Simulation summary

DFT (LDA) gives the Pt1 Rh1 (101) surface (P4/nmm, #129) (t_film = 10.2 Å) (remark: doubtful: it includes the strain energy of another functional's geometry) a surface energy per unit area of 2.73 J/m^2. DFT-r2SCAN predicts that the Au4 Pd1 Sc1 (010) surface (C2/m, #12) (t_film = 12.9 Å) has a surface energy per unit area of 1.21 J/m^2. DFT-PBEsol gives the Cu1 Ga1 Rh1 Ta1 (110) surface (F-43m, #216) (t_film = 10.8 Å) a surface energy per unit area of 2.05 J/m^2. DFT-HSE06 predicts that the (010) surface of Y3Ru2Ge4 (C2/m) (6.4 Å film) (remark: doubtful: it includes the strain energy of another functional's geometry) has a surface energy per unit area of 1.59 J/m^2.